BLYP gives CaZn5O6 (No. 8) a mean electron effective mass of 0.21 electron masses.

MACE-MPA-0+D3(BJ) (machine-learned potential) predicts that Ga2Al2GeO8 (No. 12) (uniaxial strain ε = +2.4% along [001]) has an energy relative to the unstrained cell of 4.210 meV/atom and a uniaxial stress, positive in tension of 5.271 GPa.

HSE06@PBE gives HgZn3Te4 (Cm) a calculated smallest direct gap of 1.494 eV.

DFT-PBEsol predicts that In4P3As (No. 121) has a lowest optical phonon at the zone centre (negative if imaginary) of 58.58 cm⁻¹.

DFT (LDA) gives Pt2Ni2SiGe3 (No. 6) a density of states within about 0.2 eV of the Fermi level of 0.361 states/eV per atom.

DFT-r2SCAN gives YLuTa2O8 (No. 3) ((010)-plane biaxial strain: +2.4%) a lattice constant a of 5.217 Å, a lattice constant b of 5.310 Å, a lattice constant c of 5.408 Å, a density of 8.406 g/cm³, a mean distance to the nearest neighbour of 1.989 Å and a shortest distance from Ta to its first shell of neighbours of 1.879 Å.

HSE06@PBE predicts that B3PAs2 (No. 44) ((100)-plane biaxial strain: +2.4%) has a calculated smallest direct gap of 2.415 eV.

optB88-vdW gives HfTiS4 (P-3m1) (+2% biaxial strain in the (0001) plane) an energy relative to the unstrained cell of 7.937 meV/atom and a mean in-plane stress, positive in tension of 3.084 GPa.

DFT-PBEsol gives NiHg (No. 221) a density of states within about 0.2 eV of the Fermi level of 0.608 states/eV per atom and a mean Fermi velocity of 5.534 10⁵ m/s.

DFT-r2SCAN gives a sheet of HfSnS4 a lattice constant a of 3.644 Å, a lattice constant b of 6.390 Å, a mean distance to the nearest neighbour of 2.547 Å and a height between the outermost atoms of 2.898 Å.

DFT-PBE gives Sr2Hf7O16 (No. 148) (ε_biax = -2.25% in the (0001) plane, all other strains zero) a mean distance to the nearest neighbour of 2.093 Å, a shortest distance from Hf to its first shell of neighbours of 2.022 Å and a longest distance from Hf to its first shell of neighbours of 2.274 Å.

DFT-PBE predicts that an isolated sheet of TaSnS3Se (remark: doubtful) has a work function of 5.35 eV.

DFT-PBEsol predicts that TaSF2 (P4/mmm) (-1% biaxial strain in the (001) plane) has a calculated band gap of 0.00 eV.

DFT-PBE gives InNa3O2 (No. 47) a density of states within about 0.4 eV of the Fermi level of 0.259 states/eV per atom.

PBE+D3(BJ) gives TaWS3Se (No. 156) ((0001)-plane biaxial strain: -2%) a lattice constant a of 3.190 Å, a lattice constant c of 12.30 Å, a density of 8.267 g/cm³, a mean distance to the nearest neighbour of 2.444 Å, a shortest distance from Ta to its first shell of neighbours of 2.429 Å and a longest distance from Ta to its first shell of neighbours of 2.566 Å.

PET-OMat-S+D3(BJ) (machine-learned potential) predicts that wurtzite InP (No. 186) (ε_biax = -3% in the (11-20) plane, all other strains zero) has an energy relative to the unstrained cell of 22.91 meV/atom and a mean in-plane stress, positive in tension of -5.066 GPa.